baddeleyite (ZrO2), zirconium-site technetium (Tc_Zr), charge -3, spin 1, about C1 symmetry by DD-PBE0 on HSE06 geometries (remark: this charge is never the stable one; the ground state is unsure) -> total spin population on the O atoms 0.29 electrons, total spin population on the Tc atoms 1.84 electrons, total spin population on the Zr atoms -0.13 electrons